First-principles data

When chlorine interstitial in low-density a-InGaZnO₄ with a density of 5.53 g cm⁻³ (at a site where it rests at charge -1 as a chloride ion, with Cl bonded to Zn at 2.30 Å, Zn at 2.51 Å, In at 2.77 Å, Fermi level at the conduction band minimum, against ½Cl2) is calculated with HSE06 (relaxed in HSE06) (remark: a learned potential made the glass; not checked against measurements; one site in one model), the formation energy (charge -1) is -0.49 eV.